DFT results

Task: estimate the ωB97M-V//ωB97X-D3(BJ) result for gaseous Mo(CO)5(thf) (name: pentacarbonyl(tetrahydrofuran)molybdenum).
Answer: C 2p character of the excess-electron orbital in the fragmented anion 45 %, Mo 4d character of the excess-electron orbital in the fragmented anion 21 %, O 2p character of the excess-electron orbital in the fragmented anion 19 %, proportion of the fragmented anion's extra-electron orbital not accounted for by shells occupied in the isolated atoms 8 % and r_rms of the excess-electron orbital (fragmented anion) 2.2 Å

Q: What does ωB97M-V//ωB97X-D3(BJ) give for gaseous W(CO)5(SMe2) (name: pentacarbonyl(dimethyl sulfide)tungsten)?
A: The C 2p character of the excess-electron orbital in the fragmented anion is 45 %, the W 5d character of the excess-electron orbital in the fragmented anion is 20 %, the O 2p character of the excess-electron orbital in the fragmented anion is 19 %, the W 6s character of the excess-electron orbital in the fragmented anion is 4 %, the proportion of the fragmented anion's extra-electron orbital not accounted for by shells occupied in the isolated atoms is 8 % and the r_rms of the excess-electron orbital (fragmented anion) is 2.2 Å.